Computed values

Q: What does GGA-PBEsol give for Ca on the La site (11-fold site) in monoclinic Cu2Ni5La5 (C2/m, no. 12) (sublattice concentration 1/15)?
A: The DOS within ~0.4 eV of EF is 0.679 states/eV per atom.

Q: What does HSEsol give for monoclinic AuLiS2 (010) (C2/m, no. 12) (12.4 Å thin film)?
A: The calculated direct band gap is 1.105 eV.

Q: What does r2SCAN meta-GGA give for the (11-20) surface of Mg2CdHgTe4 (P3m1) (4.6 Å film)?
A: The ionisation energy is 5.80 eV.

Task: estimate the HSE06 hybrid DFT result for the (100) surface plane of orthorhombic strontium zincate (SrZnO2) (Pna2_1, no. 33) (9.4 Å thin film).
Answer: E_vac − E_CBM 1.21 eV

Q: What does MS-PBEl give for hexagonal Sn3Cu2 (P6_3/mmc, no. 194)?
A: The calculated band-gap energy is 0.00 eV.

Task: estimate the PBEsol+DMFT result for trigonal Al2Ir3Mn (10-10) (P-3m1, no. 164) (7.3 Å thin film).
Answer: calculated band-gap energy 0.00 eV

Task: estimate the r2SCAN meta-GGA result for the (001) surface of Cs2IrOCl5 (Cmcm) (12.9 Å film).
Answer: largest on-site spin moment 0.846 μB

Q: What does r²SCAN+rVV10 give for a neutral Y antisite on the Ag site in monoclinic AgYSr2Se4 (P2/m, no. 10) (32-atom supercell, elemental reference states) (remark: doubtful: it includes the strain energy of another functional's geometry)?
A: The defect formation enthalpy ΔHf is -3.10 eV.

Q: What does DFT-LDA give for the (001) surface of CdAs2 (P41212) (15.4 Å film)?
A: The calculated band-gap energy is 1.02 eV.
Experimentally, bulk CdAs2 (I4122) has a band gap of 1.0 eV (298 K).

Task: estimate the SevenNet-l3i5 (machine-learned potential) result for tetragonal GaNbZr (100) (P4/nmm, no. 129) (9.6 Å thin film).
Answer: surface energy γ 1.69 J/m²

Task: estimate the r2SCAN meta-GGA result for a neutral vacant Co site (site 2 of 2) in hexagonal AlCo6Ta (P-6m2, no. 187) (calculated in a cell of 24 atoms).
Answer: mean outward NN displacement Δr around the defect -0.042 Å and displacement d_max of the most displaced host atom 0.314 Å

Q: What does DFT-LDA give for a sheet of MoVSe4 (Pm) (1 layer)?
A: The work function is 5.68 eV.